MgMnIn4S8 [R3m]
functional: SCAN+rVV10
remark: doubtful: it includes the strain energy of another functional's geometry
formation energy: -0.96 eV/atom

HfNb7Al2C6 [P3m1]
functional: DFT-HSE06
remark: doubtful: it includes the strain energy of another functional's geometry
formation energy: -0.74 eV/atom